Si(110) surface with each topmost Si atom bonded to one H atom, etch step H2O2(g) → H2O (near the surface, with no covalent bond to it) + O (on the site's own Si and its neighbour Si), with the surface's Si-Si (the named bond) parted (the first reaction of H2O2 near the Si-Si chain bond of (*Si)(*SiH)2Si(OH)), 1.25 nm² slab model by HSE06-D3(BJ)//r2SCAN+rVV10 (remark: r2SCAN+rVV10 missed its lab check on barriers; a structure isn't fully relaxed; another bond may react more easily) -> E_act (adsorbed reactants → TS) 1.17 eV, saddle-point energy relative to the separated-reactant asymptote 0.82 eV, reverse barrier 5.80 eV
pristine Ge(100) in the p(2×2) buckled-dimer reconstruction after an uptake of 6.3 HCl nm⁻², recoil ejection of Cl from the surface, 4.796 eV Cl recoil perpendicular to and away from the surface, outermost site, 1 Cl–Ge surface bond, cell area 1.28 nm², 0 K, one run by r2SCAN molecular dynamics -> normal component of the Cl kinetic energy after 10.31 fs 3.96 eV, normal component of the Cl kinetic energy after 22.77 fs 2.71 eV, normal component of the Cl kinetic energy after 38.17 fs 1.70 eV, normal component of the Cl kinetic energy after 55.77 fs 1.09 eV, normal component of the Cl kinetic energy after 77.77 fs 0.71 eV, normal component of the Cl kinetic energy after 106.37 fs 0.49 eV
GaN(10-10) surface with each top-layer Ga capped by one NH2 and each top-layer N by one H, band of the scissor of NH2 bonded to Ga (one mode per cell) at the reacting site after the step N-H* + SiMe3(NMe2) → N-SiMe3* + HNMe2, A_cell = 1.0 nm² by rev-vdW-DF2 (remark: not checked against measurements; the product may have lower forms) -> IR band intensity per simulation cell (electric field along the surface normal) 2.2 km/mol
gas-phase proton-transfer reaction ReF6 + N2H4 → Re(NH2NH)F5 + HF by PW6B95-D3(BJ)//ωB97X-D3(BJ) (remark: the same calculation in ωB97M-V missed its lab check on activation energies; strong spin-orbit coupling is left out) -> enthalpy barrier at 298 K with respect to the free reactants on the doublet potential energy surface 2.7 kJ mol⁻¹
the gas-phase ligand exchange RuOF4 + BCl3 → RuOClF3 + BCl2F by PW6B95-D3(BJ)//ωB97X-D3(BJ) (remark: not checked against measurements; part of the path wasn't followed, so the barrier may be higher) -> enthalpy of activation at 298 K (singlet pathway, from separated reactants) 22.7 kJ mol⁻¹
cubic CeO2, silver dopant on a cerium site by r2SCAN with HSE06 band edges (remark: a further charge may be stable) -> max. stable charge state q 4 e, lowest stable charge state q -3 e
a-In-Zn-O (cation ratio In:Zn = 1:2), O atom (bonded to 1 In and 3 Zn; 3.11 Å from the defect) at interstitial H (charge -1; as a hydroxyl; nearest metals Zn at 2.3 Å, Zn at 2.4 Å, In at 2.8 Å, Zn at 3.0 Å and In at 3.0 Å) by HSE06 on r2SCAN geometries (remark: such values missed their lab check; a learned potential made the glass; it may ionize in a larger cell; metals trap two of the electrons, and in HSE06 such forms are almost never as stable as charge +1) -> ¹⁷O quadrupole coupling C_Q (eQV_zz/h) 2.06 MHz
reactant-complex minimum on the gas-phase potential energy surface for the silylation InCl3 + Si2Cl6 → In(SiCl3)Cl2 + SiCl4, S = 0 by PW6B95-D3(BJ)//ωB97X-D3(BJ) (remark: not checked against measurements) -> enthalpy minus the summed enthalpies of the isolated reactants, all at 298 K -30.0 kJ mol⁻¹
Si0.5Ge0.5(100)-(2×1), with one H on each dimer atom, etch step (*Ge)(*Si)GeF2 + HF(g) + H2O(g) → (*Si)GeF3 + *GeH + H2O(g) (HF breaking the Ge-Ge back bond, with H2O as the proton's relay; once the site has reacted with 1 HF), at the Ge that starts bonded to F at 1.75, F at 1.77, Si at 2.39 and Ge at 2.42 Å, whose 2.42 Å bond breaks, 1.22 nm² cell by HSE06-D3(BJ)//r2SCAN+rVV10 (remark: its k-points omit Γ, so the gap may be too wide; one random arrangement of the alloy) -> calculated thin-slab energy gap before the reaction step, taking surface states into account 2.13 eV, highest occupied level of the slab relative to the vacuum level before reaction -5.65 eV, vacuum-referenced lowest unoccupied eigenvalue of the slab prior to the step -3.52 eV, calculated band gap of the thin slab at the transition state, including surface states 1.87 eV, calculated gap between the highest occupied and lowest unoccupied levels of the thin slab, surface states included, after the step and loss of any gaseous product 2.22 eV, highest occupied energy level of the slab relative to vacuum after the reaction step and removal of any gaseous product -5.89 eV
amorphous oxide with a metal composition of In:Ga:Zn = 1:2:1, O atom (bonded to 1 In, 1 Ga and 2 Zn at 1.93 to 2.28 Å), pristine, quenched model 7 by LAK on r2SCAN geometries (remark: such values missed their lab check; a learned potential made the glass) -> ¹⁷O quadrupole coupling C_Q (eQV_zz/h) 3.29 MHz
a bilayer of MoSiGeN4 (N-Si-N-Mo-N-Ge-N from the bottom) on MoSiGeN4 (N-Ge-N-Mo-N-Si-N from the bottom) in AbBcBbA AbBcBbA stacking, sites lettered from the bottom, anions in capitals by LDA (remark: not checked against measurements) -> E − E(AbBcBbA BcCaCcB) 47.29 meV per unit cell, interlayer distance between facing atomic planes 3.656 Å
the aqueous reaction Br2 + Si(OH)2(SiH3)2 → SiBr(OH)2(SiH3) + SiH3Br, undissociated molecules at 1 mol/L in pure water, no explicit solvent by DLPNO-CCSD(T)/CBS//B3LYP-D4 plus ωB97M-V/SMD solvation (remark: checked against only a few measurements) -> Gibbs free energy of reaction at 25 °C -303.2 kJ mol⁻¹
the gas-phase ligand exchange W(CH3)3F3 + Al(CH3)3 → W(CH3)4F2 + Al(CH3)2F by ωB97X-D3(BJ) -> r_W–C (new bond in product 1) 2.14 Å, Mayer bond order of the new W-C bond in the first product 1.07, q_Hirshfeld(W) in product 1 0.74 e, length of the newly formed Al–F bond in the second product 1.67 Å, second-product Mayer bond order for the newly created Al–F bond 1.06, Hirshfeld charge on Al in the second product 0.65 e
unsupported (001) nanosheet comprising 2 cationic layers of orthorhombic Pca21-ZrO2, polar axis [001], (1×2) surface cell of 53 Å², 1 O²⁻ per cell transferred from the P− to the P+ surface, signs refer to the as-cut polarization by HSE06 on r2SCAN+rVV10 geometries (remark: not checked against measurements; the film left that phase as it relaxed, and what it became depends on the search) -> surface excess energy per unit area relative to the parent crystal, averaged over both sides 1.026 J/m2, E_rel (reference: bulk monoclinic P21/c) 917.7 meV per cation, vacuum level step across the film (positive-polarization side minus negative-polarization side) 0.00 eV
bare Ni(111), O atom (in C5MoO5; bonded to C and Mo) of reacted Mo(CO)6 (split into C5MoO5 (on Ni) and CO (on Ni)), coverage 1.20 per nm² by RPBE ΔSCF on r2SCAN+rVV10 geometries (remark: not checked against measurements; other products may be lower) -> core-level shift (CLS) of O 1s, after addition of the surface's pre-adsorption work function, with respect to O bound to C in the free hexacarbonylmolybdenum(0) molecule -3.61 eV
amorphous InGaZnO4 (cooled at 3 K/ps), O atom (neighbours Ga at 1.86 Å (which has 4 O), In at 2.08 Å (5 O), In at 2.17 Å (6 O)), defect-free, quenched sample 8, 1 eV broadening, energy scale calibrated to ZnO's measured peak by r2SCAN with a full core hole (remark: not checked against measurements; a learned potential made the glass) -> cross section at the 1st of 2 maxima in the O K-edge NEXAFS spectrum 0.97 Mb, O K-edge absorption cross section at the 2nd of 2 peaks 1.08 Mb
cubic diamond (C), pair made of a substitutional oxygen atom and a substitutional tin atom, ground-state structure at each charge state q by HSE -> E_f(strained) − E_f(unstrained) for q = -1 at EF = E_VBM, hydrostatic ΔV/V0 = -1.5% 851 meV, E_f(strained) − E_f(unstrained) for q = -1 at EF = E_VBM, hydrostatic ΔV/V0 = +1.5% -834 meV, formation energy shift for q = -1 at EF = EV under -2% in-plane biaxial strain on (001), energetically preferred orientation 1556 meV, formation energy shift for q = -1 at EF = EV under +2% in-plane biaxial strain on (001), energetically preferred orientation -2366 meV, change in defect formation energy at -1% strain under uniaxial stress along [110] for charge state -1, most favorable orientation, Fermi level at the VBM 132 meV, change in defect formation energy at +1% strain under uniaxial stress along [110] for charge state -1, most favorable orientation, Fermi level at the VBM -767 meV
rutile SnO2, scandium dopant on a tin site, charge +1, spin 1, about C2v symmetry, nucleus: Sc with 6 O at 2.01 to 2.27 Å, part of the defect, 2.27 Å from the atom with the most spin by HSE (remark: transition-metal guests' couplings missed their lab check) -> a_iso(⁴⁵Sc) -10.7 MHz, b(⁴⁵Sc) (where A∥ = a + 2b) -0.24 MHz
Sn(OH)2Cl2 + H2O → Sn(OH)3Cl + HCl TS (protolysis, gas phase), singlet pathway by ωB97X-D3(BJ) -> magnitude of the imaginary vibrational frequency 507 cm-1, Hirshfeld group charge Q of the atoms originating from the first reactant -0.04 e
Ag at the Σ5 symmetric tilt GB in bcc Mo with boundary plane (310) and tilt axis [001], on Mo sites, solute coverage 3.19 atoms/nm² by r²SCAN -> nearest-neighbor Ag-Mo distance (shortest) 2.69 Å, net atomic charge of the Ag solute from Bader analysis -0.54 e, dilation normal to the GB plane relative to the clean GB 0.06 Å
reaction AlH3(N(CH3)3)* → AlH3* + N(CH3)3* on Al/Rh-terminated RhAl(110) precovered with 15.8 Al per nm², lateral cell area: 1.01 nm² by rev-vdW-DF2 (remark: the barrier may be too high, as the path starts above the reactants' lowest state; the surface itself rearranges) -> Al-N bond length in the transition state (breaking bond) 3.40 Å, transition-state imaginary-mode wavenumber with immobile slab atoms, sign dropped 33 cm-1, ZPE correction to Ea,fwd -0.06 eV
hydroxylated monoclinic HfO2(-111), with 2.3 terminal OH, 2.3 bridging OH and 2.3 H2O per nm², surface Hf atom (bonded to 6 O, and to O of the adsorbate; 1.9 Å below the adsorbate-free surface's top heavy atom) beside the adsorbed product of the step O-H* + AlMe2(OiPr) → O-AlMe(OiPr)* + CH4, coverage 0.76 per nm² by r2SCAN ΔSCF on r2SCAN+rVV10 geometries (remark: its lab check passed, but had no case like this; the product may have lower forms; less sure for a transition metal in a compound) -> hafnium 4f7/2 core-electron binding energy shift (ΔCEBE) from the same level in the substrate 0.27 eV, initial-state contribution to the Hf 4f7/2 core-level shift relative to the substrate peak 0.20 eV, final-state (screening) contribution to the Hf 4f7/2 binding energy shift from the substrate line 0.07 eV
short-circuited Hf(0001)/ZrO2(001)/Hf(0001) capacitor with a polar Pca2_1 film, abrupt-interface single-domain slab with 8 cation planes, film lattice imposed in plane on hcp Hf, zero of polarization at cubic fluorite by RPBE on r2SCAN+rVV10 geometries (remark: not checked against measurements) -> out-of-plane E-field in the film (negative if depolarizing) -0.9 MV/cm
β-Si3N4, pair made of a hafnium dopant on a silicon site and a nitrogen monovacancy, charge -2, spin 1/2, on the N site with 3 Si at a mean 1.74 Å, about Cs symmetry, nucleus: Si with 4 N at 1.68 to 1.75 Å, 3.29 Å from the atom with the most spin by DD-PBE0 on HSE06 geometries (remark: the isotropic part lacks core polarization) -> isotropic hyperfine interaction with the ²⁹Si nucleus -39.5 MHz, A_dip(²⁹Si) (A∥ = A_iso + 2A_dip) -1.78 MHz